DFT (r2SCAN) gives Hf6NbIr5 (space group Cmmm) a ratio of absorption cross-section to particle volume for a small sphere suspended in water at wavelengths of 400 to 700 nm of 13 μm²/μm³ and a ratio of absorption cross-section to particle volume for a small sphere suspended in water at wavelengths of 700 to 1350 nm of 5.1 μm²/μm³.
DFT (r2SCAN) predicts that GaMn₈Nb₃ (space group R3m) has a principal component of the electric field gradient at the gallium site of -2.28 ×10²¹ V/m², an EFG asymmetry parameter η at the Ga site of 0.63, an absolute value of eQV_zz/h at the gallium nucleus of 9.42 MHz and a frequency of the uppermost Ga NQR line of 5.02 MHz.